Calculated properties

Q: What does rev-vdW-DF2 give for VNb2S3Se3 in P3m1?
A: The density of states within about 0.2 eV of the Fermi energy is 0.609 states/eV per atom, the electron spin polarization in an energy window around E_F is 1.74 % and the maximum local spin moment is 0.784 μB.

Q: What does LDA give for sodium bifluoride in R-3m?
A: The formation energy is -2.44 eV atom⁻¹.
When NaHF2 (R-3m) is measured, the formation enthalpy is -216.6 kcal/mol (298 K).

Q: What does r2SCAN give for MnPtCu2 in P4/mmm?
A: The density of states within about 0.2 eV of the Fermi energy is 0.211 states/eV per atom, the Fermi velocity averaged over the Fermi surface is 7.430 10⁵ m/s, the electron spin polarization in an energy window around E_F is -11.44 %, the maximum local spin moment is 4.172 μB and the orbital contribution to the magnetic moment of the most magnetic element is 0.014 μB.

Task: estimate the evGW0@PBEsol result for C9H7N5 in P-1 (at 1.5 GPa).
Answer: calculated direct band gap 6.164 eV

Q: What does r2SCAN give for Ti6VCrMn8 in I4/mmm?
A: The calculated E_gap is 0.00 eV.

Task: estimate the PBEsol result for RhSn2 in I4/mcm (+1% biaxial strain in the (110) plane).
Answer: density of states within about 0.2 eV of the Fermi energy 0.407 states/eV per atom, strain energy per atom 2.292 meV/atom and average in-plane stress (σ_xx + σ_yy)/2 (tensile > 0) 2.165 GPa

Task: estimate the r2SCAN-L result for MnAu5 in Pmmn (spins alternating (010) planes).
Answer: total magnetic moment per atom 0.00 μB/atom

Task: estimate the SOGGA11 result for Pt2Cu3Al2 in R3m (remark: doubtful: it includes the strain energy of another functional's geometry).
Answer: formation energy -0.24 eV atom⁻¹

Q: What does r2SCAN give for Ti3TaAl2N2 in P-3m1 (P-3m1 order with 17% unlike pairs)?
A: The V/N is 13.3 Å^3/atom.

Task: estimate the SevenNet-0 (machine-learned potential) result for Hf4Pt3Au in Pm.
Answer: formation energy -0.98 eV atom⁻¹

Q: What does LAK give for barium aluminum niobate in Fm-3m?
A: The calculated E_gap is 3.70 eV.

Q: What does PBEsol give for Ni5Ag3 in Cmmm?
A: The density of states within about 0.2 eV of the Fermi energy is 1.341 states/eV per atom, the electron spin polarization in an energy window around E_F is -66.96 % and the maximum local spin moment is 0.505 μB.

Task: estimate the HSE06 result for orthorhombic cesium lead bromide.
Answer: calculated direct band gap 3.869 eV

Q: What does PET-OMat-S (machine-learned potential) give for TaCo3Si5 in I-4m2?
A: The shear modulus (VRH average) is 58.45 GPa, the E_VRH is 157.8 GPa, the single-crystal elastic constant C11 is 275.6 GPa, the single-crystal elastic constant C12 is 115.0 GPa, the single-crystal elastic constant C13 is 134.1 GPa and the single-crystal elastic constant C33 is 256.3 GPa.

Q: What does LDA give for ordered Cd0.75Zn0.25S in R-3m (remark: doubtful: it includes the strain energy of another functional's geometry)?
A: The formation energy is -0.63 eV atom⁻¹.

Q: What does r2SCAN give for nickel dioxide in Fm-3m (remark: doubtful: it includes the strain energy of another functional's geometry)?
A: The formation energy is -0.26 eV atom⁻¹.

Q: What does LDA give for Y2MnPt3Si4 in P-4m2?
A: The density of states within about 0.2 eV of the Fermi energy is 0.483 states/eV per atom.

Task: estimate the PET-OMat-S (machine-learned potential) result for NbRu2Al in Pm-3m.
Answer: formation energy -0.56 eV atom⁻¹

Task: estimate the PET-OMAD-S (machine-learned potential) result for Cs2CaCd2S4 in C2/m.
Answer: shear modulus (VRH average) 15.97 GPa, E_VRH 40.34 GPa, ν_H 0.263, longitudinal sound speed in the polycrystalline material 3.376 km/s, v_t (polycrystal) 1.914 km/s and θ_D from the mean sound velocity 208.9 K

Task: estimate the r2SCAN result for cesium hexachloroniobate(V) in F-43m.
Answer: shear modulus (VRH average) 2.51 GPa, E_VRH 6.67 GPa, single-crystal elastic constant C11 8.60 GPa, single-crystal elastic constant C12 5.54 GPa and single-crystal elastic constant C44 3.48 GPa

Q: What does rVV10 give for PbSb in R3m?
A: The calculated E_gap is 0.00 eV.
In experiments on PbSb (phase not stated), the band gap is 0 eV (a metal, no gap).

Q: What does PBEsol give for Sc3Ni2Hg in P4/mmm?
A: The V/N is 17.0 Å^3/atom.

Q: What does AM05 give for Rh3AgCu2Al2 in Pmmm (+1.6% uniaxial strain along [010], other dimensions held)?
A: The calculated E_gap is 0.00 eV.

Task: estimate the revM06 result for tetragonal perovskite strontium stannate.
Answer: calculated E_gap 5.83 eV
In the lab, SrSnO3 (perovskite, Pnma) shows an optical gap of 4.06 eV.